First-principles data

With DFT (r2SCAN), we obtain for the (103) RuSrGe3 surface (#107) a specific surface energy of 0.98 J/m².